## indium gallium zinc oxide (P2/m, #10), (v_O–v_O) defect complex, Ga and Zn ordered in rows, charge +1, spin 1/2, on the O site with 3 In and 1 Zn at a mean 2.12 Å and the O site with 3 In and 1 Zn at a mean 2.12 Å, about C2h symmetry, nucleus: Zn with 4 O at 1.93 to 2.17 Å, 3.75 Å from the atom with the most spin, mean of 2 alike
PBEsol on HSE06 geometries results
remark: this charge is never the stable one
quadrupole coupling eQVzz/h of ⁶⁷Zn: 31.1 MHz
net spin on the atom (in its Voronoi cell): 0.053 electrons

## wurtzite ZnO (P63mc), Tc on Zn's site, charge +2, spin 1/2, about Cs symmetry, nucleus: Zn with 4 O at 1.91 to 2.19 Å, 3.02 Å from the atom with the most spin
hybrid DFT (HSE06) results
remark: the ground state is unsure
quadrupole coupling eQVzz/h of ⁶⁷Zn: 40.4 MHz
field-gradient asymmetry η: 0.12
net spin on the atom (in its Voronoi cell): 0.008 electrons
net s spin on the atom (in its PAW sphere): 0.004 electrons
net p spin on the atom (in its PAW sphere): 0.001 electrons
net d spin on the atom (in its PAW sphere): 0.002 electrons